Computed values

Compound  Space group  System  Theory  Averaged surface energy E_surf [J m⁻²]  Mean surface stress (fxx + fyy)/2 (tension positive) [N/m]
Ti2FeNiSb2  #160  (10-11) facet, top layer Fe, then Ti and, on the other side, top layer Sb, then Ti and Ni  DFT (r2SCAN)  2.12  0.5